Relaxed structures from a DFT study of B on Ga's site at the As core of the 30° Shockley partial in GaAs (F-43m)

They can include metastable forms and reference structures, such as a clean host or a free molecule. Learned potentials proposed many of the starting structures, and made any amorphous part.

The defect in the dipole's cell (As288BGa287, charge -2), relaxed in r2SCAN:
576
Lattice="21.4436 -19.6645 0.9696 20.3312 19.6645 -0.8532 0 0 16.0337" pbc="T T T"
As 12.497 9.397 -0.366
Ga 28.73 10.251 -0.277
As 17.189 6.122 -0.19
As 24.154 6.127 -0.153
Ga 19.509 6.938 -0.154
Ga 26.459 6.949 -0.203
As 19.497 9.395 -0.165
As 26.435 9.402 -0.204
Ga 14.83 10.208 -0.237
Ga 21.816 10.216 -0.155
As 14.862 12.672 -0.208
Ga 24.214 3.673 -0.101
As 21.835 12.672 -0.116
Ga 17.196 13.485 -0.132
Ga 24.151 13.501 -0.137
As 17.266 15.941 -0.046
As 24.244 15.951 -0.042
Ga 19.604 16.773 -0.018
As 12.84 -0.44 0.082
Ga 15.113 0.375 0.073
Ga 26.858 -2.861 0.231
As 31.646 -3.587 0.391
Ga 12.848 -2.876 0.355
Ga 31.627 -6.071 0.49
As 8.4 -6.982 0.613
Ga 10.684 -6.107 0.571
As 10.537 -3.674 0.794
Ga 6.243 -2.863 0.758
As 6.281 -0.406 0.845
Ga 34.005 -2.809 0.859
Ga 4.015 0.413 0.975
As 41.223 -0.427 1.096
Ga 38.937 0.41 1.158
As 4.242 2.87 1.206
As 34.163 -0.366 1.278
Ga 6.61 3.649 1.277
As 6.648 6.12 1.369
Ga 34.489 3.75 1.505
As 34.526 6.192 1.535
Ga 8.99 6.915 1.54
Ga 11.331 10.247 1.61
As 11.346 2.701 1.655
As 32.19 2.996 1.673
As 13.664 6.073 1.711
Ga 29.908 7.001 1.673
As 29.894 9.436 1.697
Ga 13.673 3.589 1.783
Ga 27.677 3.68 1.848
As 27.622 6.135 1.79
Ga 15.991 6.914 1.797
As 15.995 9.38 1.779
As 22.981 9.406 1.844
Ga 18.322 10.202 1.835
Ga 25.295 10.237 1.81
As 25.315 12.696 1.847
As 18.429 2.852 1.899
As 25.38 2.854 1.906
Ga 20.738 3.671 1.912
As 20.684 6.127 1.857
Ga 22.997 6.949 1.851
As 18.348 12.662 1.873
Ga 20.672 13.486 1.893
As 23.217 -0.423 2.04
As 30.043 -0.409 1.951
Ga 11.446 0.208 2.01
Ga 18.571 0.4 2.048
Ga 25.516 0.401 2.004
As 20.735 15.941 1.977
Ga 23.061 16.774 1.959
As 16.287 -0.424 2.09
As 18.734 -16.79 2.208
Ga 21.05 -15.964 2.174
As 21.111 -13.507 2.25
As 21.036 -3.689 2.184
Ga 16.389 -2.874 2.206
Ga 23.348 -2.875 2.186
Ga 16.5 -12.668 2.311
Ga 23.434 -12.69 2.258
As 16.503 -10.22 2.334
As 23.453 -10.232 2.286
Ga 18.812 -9.407 2.289
Ga 25.78 -9.422 2.328
As 18.787 -6.955 2.27
As 25.769 -6.962 2.302
Ga 21.098 -6.141 2.253
As 14.1 -3.703 2.296
As 28.052 -3.681 2.279
Ga 30.373 -2.823 2.316
Ga 14.152 -6.149 2.35
Ga 28.095 -6.139 2.372
Ga 32.17 0.655 2.374
As 30.453 -10.266 2.475
Ga 11.88 -9.441 2.457
As 11.868 -7.011 2.487
As 32.797 -6.938 2.531
Ga 7.298 -6.123 2.635
B 9.534 -2.969 2.641
As 7.517 -3.669 2.693
Ga 35.14 -6.153 2.753
As 35.197 -3.694 2.841
Ga 37.557 -2.892 2.936
Ga 7.548 0.284 2.858
As 2.845 -0.424 2.959
Ga 0.564 0.414 3.021
As 37.79 -0.437 3.145
As 9.613 -0.92 3.167
Ga 35.508 0.366 3.244
As 7.791 2.759 3.269
As 35.617 2.856 3.46
Ga 10.145 3.555 3.579
As 10.16 6.051 3.576
Ga 33.38 6.995 3.562
As 12.495 9.392 3.64
Ga 31.083 3.848 3.689
As 31.05 6.262 3.681
Ga 12.485 6.91 3.684
Ga 28.736 10.219 3.724
As 14.921 2.823 3.825
As 28.84 2.861 3.84
As 17.186 6.117 3.816
Ga 26.462 6.947 3.8
As 19.494 9.391 3.841
As 26.433 9.395 3.802
Ga 14.826 10.21 3.769
Ga 21.813 10.213 3.849
As 14.852 12.677 3.801
As 21.913 2.85 3.926
Ga 17.234 3.66 3.879
Ga 24.214 3.668 3.904
As 24.157 6.122 3.852
Ga 19.507 6.935 3.852
As 21.831 12.669 3.885
Ga 17.186 13.485 3.879
Ga 24.148 13.497 3.858
As 24.234 15.949 3.919
Ga 22.055 0.397 4.034
Ga 28.912 0.38 3.976
As 17.246 15.942 3.973
Ga 19.58 16.773 3.993
As 12.802 -0.437 4.099
As 19.764 -0.422 4.051
As 26.627 -0.424 4.051
Ga 15.089 0.371 4.079
As 22.19 -16.787 4.172
Ga 17.581 -15.966 4.23
Ga 24.525 -15.963 4.18
As 17.567 -3.695 4.209
As 24.528 -3.695 4.214
Ga 19.866 -2.873 4.179
Ga 26.846 -2.869 4.248
As 17.641 -13.507 4.298
As 24.59 -13.504 4.264
Ga 19.953 -12.687 4.262
Ga 26.927 -12.699 4.326
As 19.967 -10.23 4.29
As 26.954 -10.232 4.347
Ga 22.284 -9.415 4.286
As 15.327 -6.966 4.338
As 22.266 -6.96 4.267
Ga 17.627 -6.143 4.277
Ga 24.586 -6.149 4.29
As 10.57 -3.734 4.344
Ga 12.883 -2.877 4.266
As 13.048 -10.238 4.438
Ga 15.349 -9.41 4.351
As 29.3 -6.938 4.403
As 31.661 -3.585 4.396
Ga 29.289 -9.415 4.451
Ga 10.695 -6.179 4.481
Ga 31.632 -6.07 4.496
As 8.399 -7.01 4.614
Ga 6.238 -2.879 4.702
Ga 34.044 -2.846 4.852
As 6.28 -0.417 4.858
Ga 32.254 0.65 4.858
Ga 4.01 0.415 4.974
As 41.16 -0.425 5.122
Ga 38.873 0.411 5.199
As 4.238 2.871 5.208
Ga 6.607 3.647 5.249
As 34.378 -0.431 5.275
As 6.647 6.118 5.361
Ga 34.51 3.754 5.486
As 34.534 6.194 5.547
Ga 8.988 6.912 5.541
As 32.227 2.974 5.638
Ga 11.329 10.246 5.615
As 11.379 2.758 5.673
As 13.675 6.095 5.719
Ga 29.904 7.006 5.713
As 29.893 9.438 5.72
Ga 13.71 3.623 5.789
Ga 27.668 3.683 5.827
As 27.617 6.138 5.799
Ga 16.002 6.924 5.803
As 15.999 9.387 5.784
Ga 18.326 10.203 5.841
Ga 25.273 10.2 5.817
As 30.241 -0.352 5.946
As 18.433 2.848 5.902
As 25.373 2.854 5.915
Ga 20.741 3.665 5.919
As 20.68 6.119 5.863
Ga 22.991 6.934 5.856
As 22.963 9.385 5.85
As 25.268 12.647 5.852
As 18.35 12.661 5.877
Ga 20.673 13.485 5.896
Ga 23.065 16.776 5.942
Ga 18.604 0.398 6.04
Ga 25.481 0.4 6.042
As 20.739 15.94 5.97
As 16.327 -0.431 6.061
As 23.194 -0.426 6.067
Ga 11.632 0.324 6.131
As 18.717 -16.788 6.222
Ga 21.036 -15.96 6.186
As 21.034 -3.691 6.199
Ga 16.379 -2.882 6.195
Ga 23.345 -2.877 6.199
As 21.104 -13.503 6.261
Ga 16.505 -12.667 6.319
Ga 23.427 -12.683 6.267
As 16.504 -10.219 6.348
As 23.451 -10.225 6.295
Ga 18.812 -9.406 6.301
Ga 25.78 -9.413 6.338
As 18.787 -6.956 6.286
As 25.776 -6.952 6.311
Ga 14.16 -6.163 6.345
Ga 21.097 -6.143 6.266
As 14.08 -3.719 6.256
As 28.073 -3.661 6.285
Ga 30.401 -2.786 6.316
Ga 11.881 -9.444 6.45
Ga 28.105 -6.124 6.378
As 30.452 -10.27 6.48
As 11.87 -7.012 6.45
As 32.793 -6.939 6.54
Ga 9.545 -3.03 6.518
Ga 7.242 -6.209 6.634
As 7.24 -3.775 6.712
Ga 35.134 -6.152 6.772
As 35.181 -3.692 6.876
As 2.826 -0.422 6.945
Ga 7.343 0.407 6.917
Ga 37.534 -2.88 6.956
Ga 0.555 0.416 7.009
As 9.523 -0.639 7.152
As 37.705 -0.418 7.199
Ga 35.412 0.446 7.334
As 7.762 2.831 7.283
As 35.597 2.906 7.485
Ga 10.157 3.575 7.601
As 10.157 6.065 7.586
Ga 33.373 6.996 7.574
As 12.497 9.399 7.647
Ga 31.084 3.73 7.677
As 31.07 6.18 7.682
Ga 12.488 6.92 7.693
Ga 28.728 10.23 7.735
As 14.944 2.84 7.832
As 28.812 2.884 7.839
As 17.194 6.125 7.824
Ga 26.458 6.939 7.812
As 26.431 9.388 7.81
Ga 14.831 10.209 7.777
As 14.86 12.672 7.807
Ga 28.997 0.439 7.911
As 21.911 2.848 7.938
Ga 17.253 3.67 7.886
Ga 24.214 3.669 7.915
As 24.152 6.121 7.863
Ga 19.513 6.937 7.86
As 19.492 9.391 7.85
Ga 21.809 10.207 7.859
As 21.815 12.661 7.895
Ga 17.194 13.484 7.883
Ga 24.129 13.479 7.869
As 24.155 15.932 7.943
As 26.696 -0.411 8.031
As 17.262 15.94 7.969
Ga 19.596 16.773 7.995
As 12.954 -0.464 8.084
As 19.739 -0.422 8.076
Ga 15.201 0.396 8.051
Ga 22.032 0.395 8.058
As 22.19 -16.786 8.175
Ga 17.579 -15.958 8.248
Ga 24.523 -15.957 8.183
As 17.545 -3.692 8.216
As 24.534 -3.687 8.224
Ga 19.851 -2.874 8.187
Ga 26.856 -2.86 8.25
As 17.637 -13.5 8.313
As 24.588 -13.501 8.269
Ga 19.951 -12.683 8.275
Ga 26.929 -12.707 8.328
As 19.967 -10.226 8.303
Ga 22.285 -9.411 8.298
As 22.269 -6.955 8.278
Ga 17.617 -6.142 8.289
Ga 24.59 -6.142 8.298
Ga 12.979 -2.92 8.29
As 26.954 -10.238 8.352
Ga 15.338 -9.411 8.362
As 15.313 -6.964 8.352
As 29.297 -6.939 8.411
As 31.647 -3.587 8.408
As 13.03 -10.223 8.456
Ga 29.288 -9.416 8.457
Ga 10.738 -6.29 8.495
Ga 31.627 -6.071 8.506
As 10.745 -3.886 8.455
As 8.4 -7.005 8.618
Ga 6.124 -2.9 8.735
Ga 34.007 -2.809 8.877
As 6.152 -0.428 8.872
Ga 3.913 0.434 8.985
As 41.2 -0.427 9.126
Ga 38.921 0.41 9.183
As 4.226 2.88 9.218
As 34.165 -0.365 9.297
Ga 6.597 3.67 9.281
As 6.642 6.134 9.379
Ga 34.488 3.757 9.53
As 34.522 6.202 9.568
Ga 8.989 6.922 9.555
Ga 11.332 10.249 9.625
As 9.576 -0.63 9.727
As 11.426 2.8 9.674
As 32.19 2.997 9.694
As 13.69 6.123 9.726
Ga 29.908 7.003 9.692
As 29.893 9.44 9.718
Ga 13.74 3.661 9.796
As 27.622 6.136 9.809
Ga 16.015 6.939 9.813
As 16.004 9.398 9.796
Ga 25.277 10.207 9.824
As 18.432 2.853 9.916
As 25.379 2.854 9.925
Ga 20.74 3.667 9.929
Ga 27.676 3.68 9.866
As 20.68 6.121 9.874
Ga 22.992 6.937 9.868
As 22.966 9.389 9.86
Ga 18.329 10.211 9.853
As 18.348 12.668 9.891
As 25.274 12.655 9.856
Ga 20.671 13.486 9.912
As 30.044 -0.408 9.969
Ga 11.767 0.375 10.021
Ga 25.515 0.401 10.025
As 20.723 15.941 9.995
Ga 23.041 16.774 9.978
As 16.29 -0.422 10.106
As 23.216 -0.423 10.066
Ga 18.577 0.402 10.07
As 18.728 -16.79 10.227
Ga 21.042 -15.96 10.193
As 21.025 -3.688 10.208
Ga 16.396 -2.875 10.228
Ga 23.341 -2.875 10.206
As 21.107 -13.504 10.268
Ga 16.497 -12.664 10.334
Ga 23.43 -12.686 10.278
As 23.451 -10.229 10.304
Ga 18.807 -9.404 10.311
Ga 25.778 -9.419 10.344
As 18.782 -6.952 10.296
As 25.769 -6.96 10.318
Ga 21.094 -6.14 10.274
As 14.107 -3.709 10.316
As 28.052 -3.68 10.297
Ga 30.374 -2.822 10.334
As 16.497 -10.215 10.361
Ga 14.155 -6.155 10.367
Ga 28.095 -6.138 10.389
Ga 9.576 -3.001 10.427
Ga 32.172 0.656 10.393
As 30.453 -10.262 10.489
Ga 11.878 -9.427 10.492
As 11.861 -6.99 10.525
As 32.799 -6.936 10.547
Ga 7.248 -6.192 10.639
As 7.267 -3.753 10.689
Ga 35.142 -6.152 10.771
Ga 7.51 0.395 10.761
As 35.202 -3.693 10.86
Ga 37.563 -2.893 10.958
As 2.825 -0.425 10.99
Ga 0.548 0.416 11.05
As 37.789 -0.438 11.173
Ga 35.508 0.365 11.267
As 7.808 2.818 11.273
As 35.617 2.855 11.479
Ga 10.185 3.586 11.611
As 10.166 6.074 11.59
Ga 33.372 7.022 11.594
Ga 31.084 3.853 11.708
As 31.049 6.269 11.702
Ga 12.495 6.926 11.706
As 12.5 9.405 11.658
Ga 28.74 10.241 11.742
As 14.929 2.851 11.847
As 17.192 6.124 11.835
Ga 26.464 6.954 11.819
As 26.437 9.404 11.819
Ga 14.832 10.219 11.789
As 14.857 12.683 11.821
As 21.911 2.851 11.947
As 28.841 2.864 11.859
Ga 17.247 3.667 11.9
Ga 24.213 3.67 11.924
As 24.159 6.125 11.871
Ga 19.511 6.937 11.871
As 19.496 9.394 11.859
Ga 21.814 10.213 11.869
As 21.83 12.668 11.904
Ga 17.192 13.488 11.901
Ga 24.146 13.492 11.88
As 24.201 15.947 11.949
Ga 28.914 0.382 11.994
As 17.258 15.944 11.997
Ga 19.595 16.773 12.025
As 12.78 -0.441 12.115
As 19.749 -0.42 12.081
As 26.629 -0.423 12.07
Ga 15.074 0.402 12.074
Ga 22.045 0.398 12.058
As 22.187 -16.785 12.188
Ga 24.521 -15.96 12.201
As 17.543 -3.686 12.249
As 24.527 -3.695 12.232
Ga 19.851 -2.872 12.205
Ga 17.581 -15.965 12.251
As 17.641 -13.506 12.318
As 24.589 -13.502 12.282
Ga 19.953 -12.687 12.283
Ga 26.925 -12.692 12.343
As 19.967 -10.23 12.309
Ga 22.284 -9.414 12.306
As 22.266 -6.959 12.286
Ga 17.616 -6.136 12.302
Ga 24.587 -6.15 12.308
Ga 12.921 -2.892 12.311
Ga 26.846 -2.868 12.265
As 26.954 -10.228 12.362
Ga 15.339 -9.396 12.377
As 15.311 -6.951 12.372
As 29.302 -6.937 12.419
As 31.663 -3.585 12.413
As 13.031 -10.2 12.487
Ga 29.291 -9.413 12.469
Ga 10.683 -6.109 12.522
Ga 31.633 -6.07 12.513
As 8.396 -6.981 12.63
As 10.624 -3.653 12.557
Ga 6.189 -2.888 12.74
As 6.394 -0.431 12.816
Ga 34.046 -2.848 12.87
Ga 4.091 0.408 12.947
Ga 32.254 0.65 12.877
As 41.17 -0.426 13.157
Ga 38.88 0.41 13.226
As 4.254 2.868 13.215
As 34.376 -0.433 13.294
Ga 6.61 3.664 13.278
As 6.652 6.132 13.374
Ga 34.51 3.755 13.501
As 34.536 6.195 13.561
Ga 8.995 6.919 13.565
Ga 11.332 10.249 13.637
As 11.395 2.797 13.689
As 32.228 2.975 13.655
As 13.683 6.115 13.74
Ga 29.905 7.022 13.731
As 29.889 9.459 13.741
Ga 13.715 3.647 13.815
Ga 27.669 3.69 13.845
As 27.619 6.147 13.818
Ga 16.009 6.936 13.823
As 16.006 9.397 13.803
Ga 25.279 10.215 13.835
As 18.425 2.851 13.928
As 25.374 2.857 13.934
Ga 20.736 3.666 13.94
As 20.68 6.121 13.883
Ga 22.992 6.939 13.874
As 22.969 9.392 13.869
Ga 18.333 10.21 13.861
As 18.36 12.668 13.898
As 25.281 12.664 13.873
Ga 20.685 13.492 13.92
As 30.242 -0.352 13.963
As 20.766 15.947 14.005
Ga 23.103 16.781 13.998
As 16.261 -0.419 14.091
As 23.193 -0.425 14.084
Ga 11.546 0.353 14.081
Ga 18.558 0.398 14.06
Ga 25.481 0.403 14.059
As 18.722 -16.79 14.239
Ga 21.042 -15.963 14.207
As 21.033 -3.69 14.216
Ga 16.346 -2.87 14.244
Ga 23.344 -2.876 14.215
As 21.108 -13.505 14.279
Ga 16.506 -12.663 14.336
Ga 23.431 -12.686 14.289
As 23.455 -10.227 14.313
Ga 18.812 -9.405 14.318
As 18.785 -6.954 14.303
As 25.778 -6.954 14.328
Ga 21.096 -6.142 14.283
As 28.075 -3.662 14.3
Ga 30.402 -2.786 14.332
As 16.503 -10.215 14.365
Ga 25.783 -9.415 14.358
Ga 14.134 -6.129 14.376
Ga 28.107 -6.125 14.396
As 14.038 -3.686 14.353
As 30.455 -10.264 14.498
Ga 11.857 -9.363 14.499
As 11.821 -6.906 14.535
As 32.795 -6.936 14.559
Ga 7.255 -6.173 14.662
As 7.27 -3.739 14.727
Ga 9.536 -2.845 14.711
Ga 35.136 -6.151 14.791
As 35.184 -3.691 14.895
Ga 7.495 0.397 14.886
Ga 37.538 -2.881 14.976
As 2.909 -0.416 14.952
Ga 0.615 0.411 15.022
As 9.648 -0.509 15.239
As 37.707 -0.42 15.219
As 7.759 2.84 15.293
Ga 35.413 0.444 15.351
As 35.601 2.902 15.497
Ga 10.141 3.566 15.626
As 10.157 6.062 15.604
Ga 33.372 6.998 15.581
Ga 31.084 3.732 15.692
As 31.07 6.183 15.695
Ga 12.483 6.916 15.717
Ga 28.997 0.44 15.927
As 14.923 2.828 15.857
As 28.812 2.885 15.855
Ga 17.232 3.665 15.91
As 26.698 -0.411 16.045
As 21.911 2.851 15.956
As 19.726 -0.42 16.084
Ga 22.023 0.397 16.069
As 22.205 -16.79 16.191
Ga 24.541 -15.97 16.204
As 17.548 -3.689 16.237
As 24.538 -3.688 16.237
Ga 19.852 -2.871 16.204
Ga 17.583 -15.96 16.264
As 17.641 -13.502 16.327
As 24.597 -13.51 16.286
Ga 19.954 -12.685 16.291
As 19.971 -10.229 16.316
Ga 22.288 -9.413 16.314
As 22.272 -6.957 16.292
Ga 17.612 -6.139 16.303
Ga 24.592 -6.144 16.314
Ga 26.936 -12.712 16.352
As 26.957 -10.241 16.372
Ga 15.338 -9.403 16.378
As 15.307 -6.956 16.366
As 29.297 -6.94 16.429
As 13.031 -10.22 16.46
Ga 29.289 -9.417 16.477
